DFT results

compound & space group & system & theory & result \\
\hline
TmPd2Si & Pnma & (111) surface & r2SCAN & work function Φ 3.91 eV \\
rhombohedral Sb$_{3}$AsTe$_{3}$ & R3m, no. 160 & - & r²SCAN+rVV10 & compression modulus 39 GPa \\
orthorhombic MnCo$_{3}$ & Pmmn, no. 59 & - & r2SCAN & mean atomic volume 11.6 Å3/atom \\
triclinic Ca$_{7}$Sn$_{16}$IrO$_{32}$ & P1, no. 1 & - & r2SCAN & modulus of rigidity (G) 38 GPa; Young's modulus (Y) 97 GPa \\